compound, method, result
gas-phase ligand-exchange reaction TiI4 + AlCl3 → TiClI3 + AlCl2I, ωB97X-D3(BJ), Ti-I distance (reacting bond in the first reactant) 2.49 Å; Ti-I Mayer bond order (reacting bond in the first reactant) 1.33; Hirshfeld charge on the Ti in the first reactant 0.17 e; Al-Cl distance (reacting bond in the second reactant) 2.07 Å; Al-Cl Mayer bond order (reacting bond in the second reactant) 1.27; Hirshfeld charge on the Al in the second reactant 0.54 e
gas-phase ligand-exchange reaction TiBr4 + SiH2I2 → TiBr3I + SiH2BrI, ωB97X-D3(BJ), Ti-I distance (new bond in the first product) 2.49 Å; Ti-I Mayer bond order (new bond in the first product) 1.33; Hirshfeld charge on the Ti in the first product 0.27 e; Si-Br distance (new bond in the second product) 2.20 Å; Si-Br Mayer bond order (new bond in the second product) 1.17; Hirshfeld charge on the Si in the second product 0.27 e